Calculated properties

4H-SiC (0001) covered by Sr; r²SCAN with HSE06 band edges (remark: this method failed its lab check); φBn: 1.61 eV; φBp: 1.52 eV
V (110) on LaOCl (001); r²SCAN+rVV10 with HSE06 band edges; φBn: 1.36 eV
Sn (100)/hexagonal CdS (112̄0); r²SCAN+rVV10 with HSE06 band edges (remark: this method failed a lab check: a barrier's change between two metals on one substrate); φBn: 0.31 eV; φBp: 1.89 eV
LuSi on Si(111), with segregated Y; r²SCAN with HSE06 band edges (remark: this method failed its lab check); φBn: 0.41 eV; φBp: 0.71 eV
Bi (0001) on YVO₄ (100); r²SCAN+rVV10 with HSE06 band edges; φBn: 0.33 eV
TaP (001)/InGaP₂ (100) [zincblende (110)]; r²SCAN+rVV10 with HSE06 band edges (remark: this method failed a lab check: a barrier's change between two metals on one substrate); φBn: 1.07 eV; φBp: 0.71 eV
LaMg₃ (111)/MgV₂O₆ (001); r²SCAN+rVV10 with HSE06 band edges (remark: this method failed a lab check: a barrier's change between two metals on one substrate); φBn: 0.43 eV; φBp: 3.55 eV
TaC on InP(001); r²SCAN with HSE06 band edges (remark: this method failed a lab check: a barrier's change between two contacts on one III–V crystal; this method failed a lab check: a barrier's change between two nitrides or other such compounds on Si or Ge); φBn: 0.42 eV; φBp: 0.91 eV
I4/mcm Ta5Si3(110) on F-43m YNiSb(110); r²SCAN+rVV10 with HSE06 band edges (remark: this method failed a lab check: a barrier's change between two metals on one substrate); φBn: 0.24 eV; φBp: 0.16 eV
LaGa2 on c-BN(110); r²SCAN with HSE06 band edges (remark: this method failed its lab check); φBn: 1.96 eV; φBp: 3.82 eV
Ca (100)/Ba₃GeO (010); r²SCAN+rVV10 with HSE06 band edges (remark: this method failed a lab check: a barrier's change between two metals on one substrate); φBn: 0.05 eV; φBp: 0.53 eV
diamond (110) covered by HfRh; r²SCAN with HSE06 band edges (remark: this method failed its lab check); φBn: 4.35 eV; φBp: 0.95 eV
AlGaN₂ (0001) covered by Au₃Zn; r²SCAN with HSE06 band edges (remark: this method failed its lab check); φBn: 1.75 eV; φBp: 2.43 eV
SiGe (110) covered by ScIn₃; r²SCAN with HSE06 band edges (remark: this method failed its lab check); φBn: 0.54 eV; φBp: 0.49 eV
Zr₂Ni (110)/ThO₂ (111); r²SCAN+rVV10 with HSE06 band edges (remark: this method failed a lab check: a barrier's change between two metals on one substrate); φBn: 1.48 eV; φBp: 4.56 eV
Lu (101̄1)/NbRuSb (110); r²SCAN+rVV10 with HSE06 band edges (remark: this method failed a lab check: a barrier's change between two metals on one substrate); φBn: 0.30 eV; φBp: 0.70 eV
4H-SiC (0001̄) covered by PdIn; r²SCAN with HSE06 band edges (remark: this method failed its lab check); φBn: 1.75 eV; φBp: 1.39 eV
TiAl (110)/cubic ZnS (110); r²SCAN+rVV10 with HSE06 band edges (remark: this method failed a lab check: a barrier's change between two metals on one substrate); φBn: 1.14 eV; φBp: 2.26 eV
InP (110) covered by Au; r²SCAN with HSE06 band edges (remark: this method failed a lab check: a barrier's change between two contacts on one III–V crystal; this method failed a lab check: a barrier's change between two nitrides or other such compounds on Si or Ge); φBn: 0.53 eV; φBp: 0.81 eV; vs experiment: Au on InP: Schottky barrier for electrons = 0.52 eV (298 K, vacuum-cleaved surface, photoresponse), Schottky barrier for holes = 0.77 eV (interface Fermi level relative to valence-band maximum)
RuAl(110) on BaO-ended BaZrO3(001) (cubic perovskite structure); r²SCAN+rVV10 with HSE06 band edges; φBn: 1.60 eV
AlN (0001̄) covered by Ag; r²SCAN with HSE06 band edges (remark: this method failed its lab check); φBn: 5.19 eV; φBp: 0.41 eV
F-terminated diamond (001) covered by TaB₂; r²SCAN with HSE06 band edges (remark: this method failed its lab check); φBn: 2.13 eV; φBp: 3.17 eV
Ga₂AsSb (001) covered by RuAl; r²SCAN with HSE06 band edges (remark: this method failed a lab check: a barrier's change between two contacts on one III–V crystal; this method failed a lab check: a barrier's change between two nitrides or other such compounds on Si or Ge); φBn: 0.23 eV; φBp: 0.18 eV
VRh₃ (110)/GaP (110); r²SCAN+rVV10 with HSE06 band edges (remark: this method failed a lab check: a barrier's change between two metals on one substrate); φBn: 1.69 eV; φBp: 0.52 eV